Calculated properties

Crystal, Symmetry, System, Method, Electron effective mass [m_0]
Na₂HCl, #127, -, DFT (PBEsol), 0.45
GaAl₆N₇, #160, +3% (0001) biaxial strain, DFT (PBEsol), 0.38
HgSiO₃, #12, -, PBE+D3(BJ), 0.30
potassium hexabromostannate, #14, -1.5% (001) biaxial strain, DFT (PBEsol), 0.54
ZnSiH6, Imma, -, DFT (PBEsol), 0.36
Mg3SSe2, P-3m1, -, DFT (r2SCAN), 0.32
ordered MgS₀.₂Te₀.₈, #160, -, DFT (PBEsol), 0.23
ordered LiTa₀.₅Nb₀.₅O₃, #146, +1.5% axial strain in the [1-100] direction, DFT (PBEsol), 1.03